underdense amorphous InGaZnO4 of density 5.53 g/cm³, O atom (bonded to 1 In and 2 Ga; 2.76 Å from the defect) at an O vacancy (charge 0; the missing O was bonded to 2 In, 1 Ga and 1 Zn; nearest metals Ga at 1.4 Å, Zn at 1.6 Å, In at 2.5 Å, In at 2.9 Å and Ga at 3.1 Å)
functional: r²SCAN
remark: such values missed their lab check; a learned potential made the glass
quadrupole coupling C_Q of ¹⁷O: 5.62 MHz
field-gradient asymmetry η: 0.68